Simulation summary

RPBE//rev-vdW-DF2 predicts that C2H5(ads) → CH3(ads) + CH2(ads) on Rh(111) has an E_a from the adsorbed reactant of 1.20 eV. r2SCAN+rVV10//rev-vdW-DF2 gives the decomposition of surface-bound CH2CHCHCH2O to surface-bound CH2CHCCH2O and hydrogen adatom on Ru(10-15) (remark: the same calculation in rev-vdW-DF2 missed its lab check) an E_a from the adsorbed reactant of 0.50 eV. rev-vdW-DF2 predicts that the reaction cyclo[C(CH2CH3)CH2CH2CH2CH2CH]* → cyclo[C(CH2CH3)CH2CH2CH2CHCH]* + H* on Mo(111) (remark: this method missed its lab check) has an E_a from the adsorbed reactant of 0.16 eV and an E_TS relative to the gas-phase reactant of -1.31 eV.